Simulation summary

According to HSE06, a Cr atom occupying a Hf lattice site in o-HfO$_2$ in Pca2$_1$ (remark: less sure for a partly filled d or f shell; the host's gap may be too narrow; this method missed its lab check) has a (+/0) thermodynamic transition level above the valence band edge of 0.99 eV, a donor ionization energy (+/0) of 5.09 eV, an acceptor ionization energy (0/−) of 1.64 eV, a (0/−) thermodynamic transition level below the conduction band edge of 4.44 eV, a (−/2−) thermodynamic transition level above the valence band edge of 4.31 eV and a (−/2−) thermodynamic transition level below the conduction band edge of 1.76 eV.
At the scalar-relativistic PBE0 level, a two-atom system of uncharged Se and Ag in free space (lowest electronic state found, head-on collision, by centre-of-mass energy) (remark: not checked against measurements) shows a closest-approach distance at 1 eV of 1.863 Å, a closest-approach distance at 3 eV of 1.770 Å, a closest-approach distance at 10 eV of 1.593 Å, a closest-approach distance at 30 eV of 1.376 Å, a closest-approach distance at 100 eV of 1.120 Å and a closest-approach distance at 300 eV of 0.894 Å.
According to HSE06, an O–H defect pair (O$_\text{i}$–H$_\text{i}$) in InGaZnO$_4$ in P2/m (Ga and Zn ordered in rows, charge 0, spin 1/2, about C1 symmetry, nucleus: Ga with 5 O at 1.84 to 2.17 Å, 3.58 Å from the atom with the most spin) (remark: this charge is never the stable one; the isotropic part lacks core polarization) has a ⁶⁹Ga A-tensor eigenvalue of least magnitude of -15.1 MHz, an intermediate-magnitude principal value of the ⁶⁹Ga hyperfine tensor of -21.0 MHz and a gallium-69 hyperfine parameter along the principal axis of strongest coupling of -22.0 MHz.
At the r2SCAN+rVV10 level, one HF molecule in amorphous phase of SiO$_2$ (remark: not checked against measurements; a learned potential made the glass) shows an E(host + gas) − E(host) − E(free gas) at the most stable site (median of 5 cells) of -0.51 eV and a solution energy E$_{sol}$ including ZPE at the lowest-energy site (vs. the free gas, negative = bound, median of 5 cells) of -0.43 eV.
According to rev-vdW-DF2//r2SCAN+rVV10, Mo(CO)6 adsorbed on a full inhibitor layer of trimethylamine (bound by NMe3 → C3H8N* + ½ H2; 3.4 per nm²) on clean (110) facet of W (1.48 nm² cell) (remark: not checked against measurements) has a molecular E$_{ads}$, negative for exothermic adsorption of -0.40 eV.
At the optB88-vdW//rev-vdW-DF2 level, the reaction of adsorbed cyclo[C(CHCH$_3$)CHCHCHCHCH] with adsorbed O to adsorbed cyclo[C(CHCH$_2$)CHCHCHCHCH] and OH on Ru(0001) (remark: the same calculation in rev-vdW-DF2 missed its lab check) shows an activation barrier with respect to the separately adsorbed reactants of 1.63 eV.
At the r2SCAN + T-matrix and Boltzmann transport level, a Co atom occupying a C lattice site in 3C-SiC in F$\bar{4}$3m (charge +1, Co relaxed off the site, like an interstitial beside a vacancy, no free-carrier scattering, 1e20 defects/cm³) (remark: this method missed its lab check on dopants that give free carriers; may not be converged in the phonon mesh) shows a κ$_{lat}$ at 300 K with the defects modeled as pure mass disorder of 267 W/(m K).
According to r2SCAN+rVV10, HBr adsorbed on the hydroxylated bixbyite Y$_2$O$_3$ (111) surface (3.1 bridging OH nm⁻²) (coverage 0.52 per nm², intact) (remark: at best metastable, as a reacted form is lower in r2SCAN+rVV10) has a shortest interfacial Br-Y bond, adsorbate Br to substrate Y of 3.33 Å and a largest Br-H bond length change, adsorbed minus free molecule of 0.010 Å.